Relaxed structures from a DFT study of these cases:
- bis(cyclopentadienyl)cobalt adsorbed on a full inhibitor layer of butanethiol (bound by BuSH → C4H9S* + ½ H2; 6.1 per nm²) on bare Co(0001)
- the reaction [C4H9S]* + CoCp2 → C5H5* + [C4H9S]Co(C5H5) (CoCp2 = bis(cyclopentadienyl)cobalt) at a full inhibitor layer of butanethiol (bound by BuSH → C4H9S* + ½ H2; 6.1 per nm²) on bare Co(0001)
- the reaction CoCp2 → Co(C5H5)* + C5H5* (CoCp2 = bis(cyclopentadienyl)cobalt) at a full inhibitor layer of butanethiol (bound by BuSH → C4H9S* + ½ H2; 6.1 per nm²) on bare Co(0001)
- the reaction CoCp2 → C10H9Co* + H* (by C-H scission; CoCp2 = bis(cyclopentadienyl)cobalt) at a full inhibitor layer of butanethiol (bound by BuSH → C4H9S* + ½ H2; 6.1 per nm²) on bare Co(0001)
- bis(cyclopentadienyl)cobalt adsorbed on a full inhibitor layer of butanethiol (bound by BuSH → C4H9S* + ½ H2; 6.1 per nm²), less one molecule per cell, on bare Co(0001)
- the reaction CoCp2 → C10H9Co* + H* (by C-H scission; CoCp2 = bis(cyclopentadienyl)cobalt) at a full inhibitor layer of butanethiol (bound by BuSH → C4H9S* + ½ H2; 6.1 per nm²), less one molecule per cell, on bare Co(0001)
- the reaction [C4H9S]* + CoCp2 → C5H5* + [C4H9S]Co(C5H5) (CoCp2 = bis(cyclopentadienyl)cobalt) at a full inhibitor layer of butanethiol (bound by BuSH → C4H9S* + ½ H2; 6.1 per nm²), less one molecule per cell, on bare Co(0001)
- the reaction CoCp2 → Co(C5H5)* + C5H5* (CoCp2 = bis(cyclopentadienyl)cobalt) at a full inhibitor layer of butanethiol (bound by BuSH → C4H9S* + ½ H2; 6.1 per nm²), less one molecule per cell, on bare Co(0001)

They can include metastable forms and reference structures, such as a clean host or a free molecule. Learned potentials proposed many of the starting structures, and made any amorphous part.

A slab (C46Co113H91S9, net moment 201.5 μB), relaxed in r2SCAN+rVV10 with the first 56 atoms held:
259
Lattice="13.0347 0 0 -6.5174 11.2884 0 0 0 32.5" pbc="T T F"
Co 3.724 0.537 6
Co 10.242 0.537 6
Co -0.466 1.344 6
Co 6.052 1.344 6
Co 1.862 2.15 6
Co 8.38 2.15 6
Co 4.19 2.957 6
Co 10.707 2.957 6
Co 0 3.763 6
Co 6.517 3.763 6
Co 2.328 4.569 6
Co 8.845 4.569 6
Co -1.862 5.375 6
Co 4.655 5.375 6
Co 0.465 6.182 6
Co 6.983 6.182 6
Co -3.724 6.988 6
Co 2.793 6.988 6
Co -1.397 7.794 6
Co 5.121 7.794 6
Co 0.931 8.601 6
Co 7.448 8.601 6
Co -3.259 9.407 6
Co 3.259 9.407 6
Co -0.931 10.213 6
Co 5.586 10.213 6
Co -5.121 11.02 6
Co 1.397 11.02 6
Co 5.121 0.269 8.001
Co 11.638 0.269 8.001
Co 0.931 1.075 8.001
Co 7.448 1.075 8.001
Co 3.259 1.881 8.001
Co 9.776 1.881 8.001
Co -0.931 2.688 8.001
Co 5.586 2.688 8.001
Co 1.397 3.494 8.001
Co 7.914 3.494 8.001
Co 3.724 4.3 8.001
Co 10.242 4.3 8.001
Co -0.465 5.107 8.001
Co 6.052 5.107 8.001
Co 1.862 5.913 8.001
Co 8.38 5.913 8.001
Co -2.328 6.719 8.001
Co 4.19 6.719 8.001
Co 0 7.526 8.001
Co 6.517 7.526 8.001
Co -4.19 8.332 8.001
Co 2.328 8.332 8.001
Co -1.862 9.138 8.001
Co 4.655 9.138 8.001
Co 0.466 9.945 8.001
Co 6.983 9.945 8.001
Co -3.724 10.751 8.001
Co 2.793 10.751 8.001
Co 10.731 2.952 10.048
Co 6.532 3.767 10.046
Co 8.84 4.585 10.047
Co 5.124 7.801 10.042
Co 3.735 0.548 10.088
Co 10.254 0.531 10.066
Co -0.455 1.342 10.092
Co 6.063 1.35 10.052
Co 1.88 2.151 10.064
Co 8.409 2.166 10.064
Co 4.194 2.975 10.071
Co 0.002 3.773 10.058
Co 2.329 4.577 10.076
Co -1.866 5.389 10.075
Co 4.663 5.384 10.057
Co 0.47 6.192 10.063
Co 6.987 6.198 10.074
Co -3.722 7.002 10.056
Co 2.785 6.999 10.067
Co -1.405 7.809 10.077
Co 0.917 8.603 10.063
Co 7.448 8.606 10.069
Co -3.257 9.403 10.068
Co 3.259 9.413 10.072
Co -0.928 10.232 10.065
Co 5.602 10.203 10.068
Co -5.113 11.024 10.066
Co 1.413 11.016 10.062
Co 7.47 1.081 11.931
Co 10.219 4.29 11.942
Co 5.175 0.292 12.034
Co 11.614 0.257 12.031
Co 1 1.074 12.022
Co 3.289 1.917 12.046
Co 9.834 1.884 12.025
Co -0.932 2.698 12.026
Co 5.607 2.683 11.994
Co 1.382 3.474 12.004
Co 7.935 3.498 12.03
Co 3.738 4.319 12.01
Co -0.441 5.107 12.001
Co 6.062 5.059 11.971
Co 1.848 5.921 12.028
Co 8.404 5.935 12.019
Co -2.368 6.733 12.021
Co 4.169 6.72 11.996
Co -0.058 7.509 12.04
Co 6.494 7.531 12.018
Co -4.232 8.349 12.027
Co 2.287 8.325 11.983
Co 4.616 9.095 12.001
Co -1.81 9.217 12.032
Co 0.479 9.924 12.024
Co 7.011 9.988 12.026
Co -3.711 10.761 12.004
Co 2.785 10.766 12.047
S 4.672 1.683 13.813
S 0.417 2.361 13.777
S 3.188 5.732 13.792
S 7.053 6.243 13.768
S -1.063 6.337 13.785
S -3.218 9.25 13.819
S 1.77 9.871 13.845
S 5.644 9.856 13.807
S 8.843 2.592 13.877
H 10.838 3.594 14.844
H 2.892 0.135 14.861
H 5.011 3.789 14.944
H 3.101 7.784 15.045
H 4.073 11.265 14.994
H 7.568 0.534 15.059
H 6.431 2.735 15.076
H 2.207 3.324 15.073
C 9.78 3.601 15.121
H 0.753 4.34 15.091
H 9.411 4.629 15.061
H 4.7 7.024 15.145
H -0.745 8.309 15.124
H -4.972 10.285 15.07
C -3.885 10.394 15.116
H -0.181 10.542 15.11
H 12.263 0.553 15.166
C 5.342 2.771 15.165
C 1.122 3.316 15.2
C 3.625 6.839 15.216
H 8.788 7.022 15.227
H 0.668 7.228 15.208
C 0.885 10.754 15.223
C 5.104 10.959 15.194
C 7.701 6.99 15.33
C -0.423 7.273 15.254
H 7.321 8.016 15.346
H 1.055 1.638 16.528
H 9.954 1.96 16.485
C 4.858 2.275 16.513
H -0.399 2.616 16.541
C 0.696 2.673 16.506
C 9.538 2.975 16.484
H 7.642 5.182 16.495
H -0.736 5.578 16.522
H 2.156 5.952 16.503
C 3.229 6.175 16.52
C 7.256 6.206 16.548
C -0.986 6.645 16.515
H -2.081 6.695 16.482
H 4.527 9.361 16.509
H 6.239 9.716 16.528
C -3.319 9.984 16.464
H -2.235 10.159 16.471
C 5.248 10.185 16.496
H 5.099 1.211 16.618
H 3.765 2.346 16.558
H 8.457 2.856 16.632
H 3.732 5.204 16.598
H 6.164 6.116 16.552
H -3.456 8.905 16.608
C 1.434 10.302 16.562
H 2.514 10.482 16.588
H 1.298 9.22 16.669
H 2.708 0.518 17.5
H -1.84 3.882 17.521
H 7.393 0.813 17.596
H 6.563 3.009 17.603
C 10.114 3.769 17.649
H 5.212 4.111 17.589
H 9.707 4.786 17.634
H -5.055 10.577 17.584
C -3.971 10.731 17.623
H 10.598 0.23 17.718
H 12.308 0.591 17.702
C 5.471 3.051 17.676
C 1.211 3.423 17.731
H 2.301 3.514 17.67
H 0.831 4.45 17.711
C 3.553 7.02 17.748
H 4.618 7.282 17.742
H 3.012 7.971 17.683
H -0.302 10.808 17.725
C 0.774 11.019 17.736
C 5.073 11.055 17.736
C 7.718 6.873 17.841
H 8.811 6.961 17.828
C -0.481 7.288 17.803
H 0.615 7.28 17.803
H -0.778 8.345 17.825
H 7.334 7.9 17.871
C 5.028 2.519 19.031
C 0.823 2.758 19.045
C 9.823 3.114 18.993
H -0.735 5.514 19.027
C -0.997 6.575 19.048
C -3.431 10.284 18.972
C 5.249 10.274 19.032
H 1.211 1.736 19.097
H 10.276 2.12 19.051
H 3.938 2.544 19.126
H 8.746 2.987 19.141
H 7.658 5.093 19.077
H 3.744 5.371 19.15
H 2.136 6.088 19.108
H 6.186 6.06 19.145
C 7.276 6.117 19.087
C 3.203 6.317 19.055
H -2.088 6.639 19.115
H -3.529 9.2 19.095
H 4.52 9.463 19.108
H 6.245 9.825 19.086
H -2.371 10.533 19.06
C 1.362 10.621 19.083
H 2.422 10.882 19.142
H 5.346 1.481 19.165
H -0.263 2.701 19.153
H 1.279 9.542 19.247
H 10.209 3.709 19.824
H -3.951 10.763 19.804
H 5.445 3.107 19.853
H 1.216 3.309 19.903
H 3.454 6.934 19.921
H 5.128 10.917 19.907
H 0.85 11.125 19.907
H 7.635 6.6 19.999
H -0.584 7.003 19.963
H -0.991 9.489 20.313
H 3.897 1.127 21.119
C -0.981 9.249 21.365
H -3.092 8.601 21.742
H 6.441 1.622 21.854
H 1.159 9.611 21.921
C 4.291 1.025 22.119
C -2.091 8.751 22.115
C 0.172 9.287 22.212
C 5.649 1.3 22.513
Co -1.365 10.588 22.872
H 2.517 0.361 23.295
C 3.557 0.645 23.266
C -1.66 8.617 23.451
C -0.257 8.948 23.51
C 5.762 1.035 23.889
C 4.483 0.565 24.345
H -2.268 8.318 24.291
H 0.352 8.936 24.401
H 6.659 1.103 24.485
H 4.253 0.253 25.353

A slab (C46Co113H91S9, net moment 201.5 μB), relaxed in r2SCAN+rVV10 with the first 56 atoms held:
259
Lattice="13.0347 0 0 -6.5174 11.2884 0 0 0 32.5" pbc="T T F"
Co 3.724 0.537 6
Co 10.242 0.537 6
Co -0.466 1.344 6
Co 6.052 1.344 6
Co 1.862 2.15 6
Co 8.38 2.15 6
Co 4.19 2.957 6
Co 10.707 2.957 6
Co 0 3.763 6
Co 6.517 3.763 6
Co 2.328 4.569 6
Co 8.845 4.569 6
Co -1.862 5.375 6
Co 4.655 5.375 6
Co 0.465 6.182 6
Co 6.983 6.182 6
Co -3.724 6.988 6
Co 2.793 6.988 6
Co -1.397 7.794 6
Co 5.121 7.794 6
Co 0.931 8.601 6
Co 7.448 8.601 6
Co -3.259 9.407 6
Co 3.259 9.407 6
Co -0.931 10.213 6
Co 5.586 10.213 6
Co -5.121 11.02 6
Co 1.397 11.02 6
Co 5.121 0.269 8.001
Co 11.638 0.269 8.001
Co 0.931 1.075 8.001
Co 7.448 1.075 8.001
Co 3.259 1.881 8.001
Co 9.776 1.881 8.001
Co -0.931 2.688 8.001
Co 5.586 2.688 8.001
Co 1.397 3.494 8.001
Co 7.914 3.494 8.001
Co 3.724 4.3 8.001
Co 10.242 4.3 8.001
Co -0.465 5.107 8.001
Co 6.052 5.107 8.001
Co 1.862 5.913 8.001
Co 8.38 5.913 8.001
Co -2.328 6.719 8.001
Co 4.19 6.719 8.001
Co 0 7.526 8.001
Co 6.517 7.526 8.001
Co -4.19 8.332 8.001
Co 2.328 8.332 8.001
Co -1.862 9.138 8.001
Co 4.655 9.138 8.001
Co 0.466 9.945 8.001
Co 6.983 9.945 8.001
Co -3.724 10.751 8.001
Co 2.793 10.751 8.001
Co 10.73 2.951 10.048
Co 6.532 3.768 10.045
Co 8.84 4.584 10.048
Co 5.123 7.8 10.043
Co 3.734 0.548 10.088
Co 10.252 0.532 10.066
Co -0.456 1.341 10.092
Co 6.062 1.35 10.053
Co 1.879 2.15 10.063
Co 8.408 2.166 10.065
Co 4.194 2.974 10.072
Co 0.002 3.772 10.058
Co 2.329 4.576 10.076
Co -1.867 5.387 10.075
Co 4.663 5.382 10.057
Co 0.47 6.19 10.062
Co 6.987 6.197 10.076
Co -3.724 7.001 10.055
Co 2.785 6.998 10.066
Co -1.405 7.808 10.075
Co 0.916 8.601 10.062
Co 7.445 8.606 10.069
Co -3.258 9.402 10.067
Co 3.258 9.412 10.072
Co -0.929 10.232 10.064
Co 5.6 10.203 10.069
Co -5.115 11.023 10.065
Co 1.413 11.016 10.062
Co 7.469 1.08 11.934
Co 10.219 4.288 11.945
Co 5.173 0.291 12.034
Co 11.613 0.256 12.032
Co 1.001 1.074 12.021
Co 3.289 1.916 12.047
Co 9.833 1.884 12.028
Co -0.932 2.698 12.025
Co 5.61 2.687 11.991
Co 1.383 3.474 12.002
Co 7.934 3.498 12.032
Co 3.738 4.319 12.012
Co -0.44 5.106 11.999
Co 6.061 5.062 11.973
Co 1.848 5.921 12.027
Co 8.405 5.935 12.019
Co -2.369 6.734 12.017
Co 4.168 6.719 11.996
Co -0.059 7.506 12.039
Co 6.493 7.53 12.02
Co -4.234 8.348 12.024
Co 2.287 8.324 11.983
Co 4.617 9.096 12.002
Co -1.812 9.214 12.026
Co 0.478 9.921 12.022
Co 7.01 9.989 12.025
Co -3.711 10.76 12.004
Co 2.785 10.766 12.045
S 4.688 1.702 13.806
S 0.417 2.364 13.773
S 3.187 5.736 13.794
S 7.057 6.243 13.769
S -1.076 6.327 13.782
S -3.219 9.26 13.811
S 1.769 9.873 13.841
S 5.644 9.863 13.808
S 8.842 2.592 13.881
H 2.952 0.145 14.87
H 10.836 3.58 14.865
H 4.997 3.79 14.975
H 3.131 7.796 15.04
H 4.047 11.224 15.011
H 7.591 0.533 15.073
H 6.422 2.742 15.111
H 2.191 3.355 15.072
C 9.777 3.591 15.136
H 0.718 4.344 15.092
H 9.413 4.62 15.078
H -0.737 8.31 15.096
H -4.944 10.331 15.079
C -3.854 10.41 15.121
H -0.181 10.563 15.098
H 12.217 0.578 15.153
C 5.332 2.771 15.186
C 1.106 3.327 15.199
C 3.633 6.841 15.218
H 4.712 7.003 15.154
H 8.767 7.049 15.242
H 0.652 7.202 15.215
C -0.439 7.27 15.243
C 0.888 10.754 15.223
C 5.092 10.959 15.197
C 7.681 6.993 15.342
H 7.28 8.011 15.363
H -2.199 10.092 16.449
H 1.079 1.646 16.525
H 9.928 1.941 16.494
C 4.828 2.246 16.516
H 3.734 2.31 16.541
H -0.403 2.584 16.528
C 0.69 2.671 16.5
C 9.524 2.96 16.496
H 7.651 5.172 16.486
H 2.137 5.991 16.501
H 6.157 6.075 16.549
C 3.215 6.188 16.521
H -2.127 6.74 16.452
C -1.033 6.679 16.509
H 4.623 9.332 16.519
H 6.308 9.797 16.529
C -3.29 9.968 16.459
C 5.289 10.201 16.501
H 5.073 1.181 16.599
H 8.441 2.852 16.639
H 3.695 5.205 16.602
H -0.793 5.61 16.554
C 7.246 6.188 16.55
H -3.474 8.896 16.596
H 1.275 9.185 16.632
C 1.417 10.268 16.558
H 2.498 10.439 16.601
H -1.851 3.851 17.548
H 2.89 0.502 17.562
H 5.162 4.055 17.644
H -4.976 10.673 17.59
C -3.882 10.729 17.639
H 10.556 0.151 17.744
H 7.409 0.748 17.664
H 12.23 0.651 17.691
H 6.507 2.945 17.664
C 5.414 2.991 17.711
C 1.174 3.43 17.731
H 2.259 3.565 17.673
C 10.101 3.74 17.672
H 0.751 4.441 17.725
H 9.695 4.757 17.667
H 3.051 7.995 17.682
H -0.811 8.432 17.731
H -0.337 10.788 17.688
C 0.746 10.953 17.744
C 5.065 11.059 17.742
C 3.556 7.024 17.751
H 4.63 7.244 17.754
H 0.55 7.332 17.808
C -0.545 7.37 17.776
C 7.69 6.84 17.858
H 8.781 6.952 17.85
H 7.283 7.858 17.911
C 4.934 2.428 19.043
C 0.812 2.728 19.033
C 9.805 3.068 19.007
H 7.644 5.022 19.035
C -1.115 6.751 19.046
C -3.401 10.173 18.969
C 5.335 10.301 19.035
H 5.216 1.375 19.139
H 1.226 1.714 19.052
H 10.269 2.08 19.059
H 3.845 2.485 19.13
H -0.272 2.641 19.147
H 8.729 2.928 19.146
H -0.833 5.698 19.134
C 7.263 6.045 19.085
H 2.094 6.148 19.1
C 3.17 6.334 19.054
H -2.207 6.797 19.053
H -3.675 9.117 19.063
H 4.685 9.427 19.128
H 6.37 9.947 19.065
H -2.311 10.235 19.054
C 1.272 10.457 19.085
H 3.671 5.367 19.15
H 6.173 5.986 19.155
H 1.126 9.379 19.189
H 2.342 10.655 19.184
H 10.174 3.659 19.848
H -3.832 10.703 19.82
H 5.364 2.97 19.888
H 1.2 3.266 19.901
H 3.442 6.938 19.923
H -0.752 7.267 19.939
H 0.766 10.947 19.922
H 5.176 10.933 19.913
H 7.635 6.494 20.008
H 7.589 8.98 20.981
H -2.807 8.521 21.241
H 1.519 1.046 21.347
H 4.169 0.598 21.446
C -4.914 8.79 21.9
C -3.534 8.555 22.037
C 2.11 0.883 22.234
C 3.495 0.647 22.288
Co -4.045 10.287 23.096
C 7.554 8.822 23.22
C -3.248 8.416 23.441
H 6.515 9.008 23.45
C 1.603 0.797 23.577
C 3.849 0.424 23.664
H 0.568 0.913 23.862
H -2.271 8.24 23.864
H 4.842 0.201 24.025
C -4.464 8.502 24.162
C 2.693 0.6 24.466
H -4.58 8.447 25.233
H 2.634 0.495 25.537

A slab (C42Co113H82S8, net moment 201.4 μB), relaxed in r2SCAN+rVV10 with the first 56 atoms held:
245
Lattice="13.0347 0 0 -6.5174 11.2884 0 0 0 32.5" pbc="T T F"
Co 3.724 0.537 6
Co 10.242 0.537 6
Co -0.466 1.344 6
Co 6.052 1.344 6
Co 1.862 2.15 6
Co 8.38 2.15 6
Co 4.19 2.957 6
Co 10.707 2.957 6
Co 0 3.763 6
Co 6.517 3.763 6
Co 2.328 4.569 6
Co 8.845 4.569 6
Co -1.862 5.375 6
Co 4.655 5.375 6
Co 0.465 6.182 6
Co 6.983 6.182 6
Co -3.724 6.988 6
Co 2.793 6.988 6
Co -1.397 7.794 6
Co 5.121 7.794 6
Co 0.931 8.601 6
Co 7.448 8.601 6
Co -3.259 9.407 6
Co 3.259 9.407 6
Co -0.931 10.213 6
Co 5.586 10.213 6
Co -5.121 11.02 6
Co 1.397 11.02 6
Co 5.121 0.269 8.001
Co 11.638 0.269 8.001
Co 0.931 1.075 8.001
Co 7.448 1.075 8.001
Co 3.259 1.881 8.001
Co 9.776 1.881 8.001
Co -0.931 2.688 8.001
Co 5.586 2.688 8.001
Co 1.397 3.494 8.001
Co 7.914 3.494 8.001
Co 3.724 4.3 8.001
Co 10.242 4.3 8.001
Co -0.465 5.107 8.001
Co 6.052 5.107 8.001
Co 1.862 5.913 8.001
Co 8.38 5.913 8.001
Co -2.328 6.719 8.001
Co 4.19 6.719 8.001
Co 0 7.526 8.001
Co 6.517 7.526 8.001
Co -4.19 8.332 8.001
Co 2.328 8.332 8.001
Co -1.862 9.138 8.001
Co 4.655 9.138 8.001
Co 0.466 9.945 8.001
Co 6.983 9.945 8.001
Co -3.724 10.751 8.001
Co 2.793 10.751 8.001
Co 10.26 0.548 10.048
Co 10.721 2.957 10.045
Co 0.937 8.6 10.048
Co 3.271 9.405 10.046
Co 1.413 11.036 10.037
Co 3.738 0.553 10.086
Co -0.454 1.35 10.081
Co 6.069 1.356 10.07
Co 1.878 2.155 10.062
Co 8.395 2.171 10.076
Co 4.197 2.967 10.061
Co -0.004 3.779 10.057
Co 6.53 3.778 10.051
Co 2.321 4.579 10.051
Co 8.836 4.585 10.054
Co -1.862 5.394 10.059
Co 4.672 5.389 10.058
Co 0.469 6.201 10.088
Co 7 6.188 10.072
Co -3.709 7.006 10.066
Co 2.806 6.98 10.073
Co -1.389 7.812 10.096
Co 5.127 7.8 10.068
Co 7.455 8.605 10.07
Co -3.243 9.403 10.084
Co -0.931 10.231 10.072
Co 5.596 10.207 10.074
Co -5.113 11.025 10.057
Co 3.715 4.311 11.94
Co 10.227 4.3 11.927
Co 0.505 9.951 11.946
Co 2.793 10.742 11.941
Co 5.177 0.293 12.041
Co 11.615 0.276 12.019
Co 0.992 1.075 12.008
Co 7.476 1.058 11.981
Co 9.821 1.879 12.028
Co -0.951 2.694 12.022
Co 5.595 2.706 11.998
Co 1.37 3.485 12.002
Co 7.924 3.496 12.03
Co -0.471 5.102 12.003
Co 6.036 5.085 12.02
Co 1.855 5.876 12.036
Co 8.441 5.96 12.027
Co -2.309 6.712 12.042
Co 4.203 6.732 12.03
Co 6.506 7.519 12
Co -4.219 8.349 12.027
Co 2.311 8.327 11.978
Co 4.604 9.119 12.027
Co 7.001 9.975 12.012
Co -3.72 10.776 11.999
Co 3.279 1.911 12.052
Co 0.006 7.586 12.061
Co -1.81 9.217 12.075
S 4.644 1.723 13.821
S 0.399 2.352 13.764
S 7.156 5.793 13.829
S -0.864 6.485 13.773
S -3.331 9.402 13.797
S 5.468 10.106 13.798
S 8.643 2.372 13.855
S 3.089 6.188 13.871
H 7.27 8.006 14.844
H 4.612 3.869 14.92
H 9.454 4.408 14.864
H 2.941 0.181 15.024
H 11.445 0.833 15.028
H 10.636 3.084 15.018
H 5.654 7.284 14.999
H 1.562 7.669 15.041
H 3.209 8.342 14.988
H 3.551 10.998 14.974
H 6.198 3.089 15.053
H 2.177 3.294 15.09
C 9.58 3.352 15.123
H 0.736 4.331 15.085
C 6.726 7.09 15.085
H -5.029 10.447 15.12
C 4.627 11.078 15.148
C 5.122 2.929 15.152
C 1.089 3.302 15.195
C 2.623 7.436 15.166
C -3.938 10.454 15.201
H -2.706 6.764 15.304
C -1.643 7.011 15.364
H -1.546 8.097 15.369
C 7.103 6.534 16.448
H 0.989 1.621 16.525
H 3.679 2.126 16.526
C 4.741 2.397 16.521
H -0.471 2.592 16.482
C 0.625 2.655 16.485
C 9.041 3.046 16.508
H 7.977 3.306 16.542
H -1.138 5.293 16.542
H 8.186 6.354 16.475
H 0.11 6.525 16.505
H 4.001 6.551 16.542
C 2.931 6.791 16.506
H 4.806 9.441 16.518
C -3.45 9.889 16.523
H -2.354 9.916 16.548
C 5.063 10.505 16.481
H 6.156 10.55 16.537
H 6.629 5.555 16.574
H 2.414 5.825 16.558
C -0.973 6.374 16.562
H -3.732 8.831 16.592
H 5.3 1.475 16.726
H 9.103 1.968 16.698
H 4.481 4.355 17.375
H 9.71 4.885 17.387
H 10.854 3.568 17.535
H 7.196 8.411 17.508
H 11.208 1.002 17.624
C 5.006 3.424 17.62
H 6.073 3.673 17.626
C 9.787 3.813 17.593
C 6.709 7.436 17.612
H 5.634 7.635 17.57
H -5.095 10.744 17.61
C 1.087 3.415 17.722
H 2.174 3.537 17.683
H 0.674 4.427 17.699
C 2.557 7.619 17.729
H 1.479 7.817 17.721
H 3.037 8.603 17.687
C -4.012 10.637 17.73
H 3.383 11.121 17.695
C 4.475 11.218 17.695
H 2.909 0.367 17.753
H -2.6 6.922 17.866
C -1.505 6.965 17.867
H -1.252 8.031 17.902
H -0.693 10.64 18.305
H 7.293 1.499 18.955
C 0.683 2.722 19.017
H 3.523 2.72 19.042
C 4.593 2.938 19.001
C 9.281 3.517 18.996
H 8.129 6.595 19.026
C 7.058 6.812 18.957
C 2.95 6.898 19.013
H -4.092 8.903 19.028
C -3.721 9.93 19.048
C 0.122 10.665 19.013
C 5.046 10.663 18.995
H 6.137 10.726 18.999
H 1.111 1.717 19.072
H -0.404 2.615 19.083
H 8.212 3.734 19.083
H -1.224 5.2 19.096
H 2.496 5.903 19.057
H 6.527 5.865 19.093
C -0.97 6.262 19.108
H 4.034 6.759 19.065
H 4.774 9.612 19.126
H 9.431 2.464 19.242
H 0.119 6.334 19.166
H 5.122 2.023 19.271
H -2.648 9.893 19.255
C 7.402 0.507 19.363
H 9.8 4.117 19.748
H 4.804 3.689 19.768
H 6.794 7.468 19.789
C 0.558 9.588 19.848
H 1.018 3.279 19.895
H 2.642 7.451 19.902
H 0.143 8.591 19.859
H -4.2 10.438 19.889
H 4.677 11.21 19.864
H -1.386 6.694 20.021
C 8.374 0.112 20.352
C 1.687 10.025 20.61
H 9.095 0.765 20.82
H 3.789 0.809 20.892
Co -0.055 11.098 21.089
H 2.239 9.437 21.327
C 4.543 0.528 21.609
H 5.721 2.403 21.877
H -2.311 9.627 21.876
C 5.575 1.36 22.114
C -1.736 10.51 22.113
C 6.371 0.594 23.036
C -0.639 10.567 23.041
H 7.229 0.958 23.58
H -0.231 9.731 23.587
